## Sc2TaNbO8 in P2, -2.4% uniaxial strain along [100]
DFT-LDA results
electron band mass: 2.09 m0

## GaAl2N3 in P3m1
GLLB-SC results
electron band mass: 0.27 m0

## chalcopyrite CuAlSe2 in I-42d
DFT (PBE) results
electron band mass: 0.11 m0

## lead pyrophosphate in P21/c
GLLB-SC results
electron band mass: 0.88 m0

## rubidium cesium copper bromide (RbCsCuBr4) in I-4m2
DFT (PBEsol) results
remark: doubtful: the gap is so narrow that the bands may be inverted
electron band mass: 0.94 m0

## zinc-blende gallium phosphide in F-43m, -1.2% biaxial strain in the (001) plane
GLLB-SC results
electron band mass: 0.31 m0
measured: GaP (F-43m): electron mass = 0.25 m_e (n-type, cyclotron mass, B along [100], pulsed-field cyclotron resonance)

## scandium aluminum nitride (Sc2AlN3) in C2/m
DFT (PBEsol) results
remark: doubtful
electron band mass: 0.30 m0

## Mg2GeSiN4 in Pc
revPBE+D3(BJ) results
electron band mass: 0.32 m0

## Ge2 Sb1 Sc1 Te5 in Cm
DFT (PBEsol) results
remark: doubtful: the gap is so narrow that the bands may be inverted
electron band mass: 0.08 m0

## silver lithium tantalum oxide (AgLiTa2O6) in Cmmm, at 6 GPa
RPBE results
electron band mass: 0.41 m0

## Ga5AlN6 in Cm, -3.6% uniaxial strain along [010], other dimensions held
DFT (PBE) results
electron band mass: 0.20 m0

## sodium bismuth titanate in P4/mmm
PBE+U results
remark: doubtful
electron band mass: 0.77 m0

## brookite titanium dioxide in Pbca
vdW-DF-C09 results
electron band mass: 1.70 m0
measured: TiO2 (anatase, I41/amd): electron mass = 1 m_e (single crystal)

## Hf1 O5 Se1 in Pnma
DFT (PBE) results
electron band mass: 0.64 m0

## ZnSiN2 in R-3m
vdW-DF2 results
electron band mass: 0.41 m0

## WMoO4 in Cm, at 1.5 GPa
r2SCAN meta-GGA results
remark: doubtful
electron band mass: 0.64 m0

## Mg2GeZnO4 in R3m
WC results
remark: doubtful
electron band mass: 0.28 m0

## Cd1 Cu3 O8 Si1 Sn1 in R3m, -2% biaxial strain in the (0001) plane
DFT (PBEsol) results
remark: doubtful: the gap is so narrow that the bands may be inverted
electron band mass: 1.70 m0

## Ge2SiN4 in Imma, +3.6% shear strain between [001] and [100]
DFT-LDA results
electron band mass: 0.36 m0

## scandium bismuth aluminum oxide (Sc2BiAlO6) in R3
r2SCAN meta-GGA results
electron band mass: 0.78 m0

## elpasolite dipotassium sodium hexafluoroaluminate, +0.75% biaxial strain in the (111) plane
DFT (PBE) results
electron band mass: 0.54 m0

## cesium bismuth tantalum chloride (Cs4BiTaCl12) in P-3m1
PW91 results
remark: doubtful
electron band mass: 3.68 m0

## wurtzite CdSe in P63mc, -1.2% biaxial strain in the (0001) plane
r2SCAN meta-GGA results
electron band mass: 0.10 m0
measured: unstrained CdSe (P63mc): electron mass = 0.13 m_e (at Γ)

## Cd4ZnTe5 in R3m
DFT (PBEsol) results
electron band mass: 0.06 m0